DFT results

crystal  space group  functional  ε′(633 nm)  imaginary permittivity ε″ at 633 nm
Sn4PTe2Se  P2/m, #10  r2SCAN+rVV10  -14  53
ordered Mg0.4Zn0.6  Fdd2, #43  r2SCAN  -33  17
YSc2Au  Immm, #71  r2SCAN  -1.4  14
Nb2VW8  C2/m  r2SCAN  -2.3  24
SrLa2AlO  P4/mmm, #123  r2SCAN+rVV10  -6.0  17
Mg2Pt9Au  P4/mmm, #123  r2SCAN  -15  20
Zr2Ti2N3  C2/m, #12  r2SCAN  2.6  19
γ-brass Au9In4  -  r2SCAN  -22  19
Fe3GaC  R-3m  r2SCAN  6.7  14
SrIrIn6  Pmma  r2SCAN  -8.5  27
Ca2Ag2In3  C2/m  r2SCAN  -11  17
Ti2PdIn  P4/mmm, #123  r2SCAN  -0.32  16